First-principles data

Within rev-vdW-DF2//r2SCAN+rVV10, the reaction O-H* + MoCl5 → O-MoCl4* + HCl at a full inhibitor layer of CF3COOH (bound by CF3COOH + OH* → C2O2F3* + H2O; 3.4 per nm²) on amorphous SiO2 surface with an OH density of 4.1 nm⁻² (simulation cell cross-section 1.45 nm²) (remark: not checked against measurements; a higher saddle may lie on the way; one patch of a glass that a learned potential made; the slab has a lower form) is found to have a transition-state energy (relative to the separated reactants) of 1.99 eV, an activation barrier (from the adsorbed state) of 2.47 eV and a shift of the transition-state energy by the inhibitor (inhibited less uninhibited surface, each at its best site) of 2.30 eV.